Ba4CuAuSb2 (P4/mmm)
functional: HSE12s
mean electron effective mass: 0.18 m_e

ScAl3N4 (R3m), -2.25% biaxial strain in the (11-20) plane
functional: AK13
remark: doubtful
mean electron effective mass: 1.71 m_e